crystal & theory & remark & result \\
\hline
Cs2PtC2(10-10)/hexagonal GaN(11-20) stack & r2SCAN+rVV10 with HSE06 band edges & - & valence-band edge of Cs2PtC2 above that of GaN 3.42 eV; conduction-band edge of Cs2PtC2 above that of GaN 1.73 eV \\
film of PtIn2 on SiGe(100) & r²SCAN & - & γ_int 0.71 J/m2 \\
CoAl2O4(110)/rhombohedral BaTiO3(11-20) stack & r2SCAN+rVV10 with HSE06 band edges & - & valence-band edge of CoAl2O4 above that of BaTiO3 1.14 eV; conduction-band edge of CoAl2O4 above that of BaTiO3 2.56 eV \\
Fm-3m Th(100) on Fm-3m BaTe(100) & r2SCAN+rVV10 & this method failed a lab check: work of separation & work of separation W_sep 0.89 J/m2 \\
GaAs–Y0.7Sm0.3O1.5 interface & r²SCAN & a learned potential made the glass; this method failed its lab check & dielectric layer mass density 5.625 g/cm3; relative permittivity of the insulating film at optical frequencies 3.854 \\
film of Er3Si5 on Si(111), with Zr segregated at the interface & r2SCAN with HSE06 band edges & this method failed its lab check; 4f levels left out & n-type SBH 0.13 eV; p-type SBH 0.99 eV \\
PtCoO2(01-12) on Cu2O(110) & r2SCAN+rVV10 & this method failed a lab check: work of separation & work of separation W_sep 1.52 J/m2 \\
β-Al0.25In0.25Ga1.5O3/β-Al0.5In0.25Ga1.25O3 on β-Al0.5Ga1.5O3(−201) & a dielectric-dependent hybrid + SOC & this method failed a lab check: barrier for holes & valence-band edge of β-Al0.25In0.25Ga1.5O3 above that of β-Al0.5In0.25Ga1.25O3 -0.027 eV \\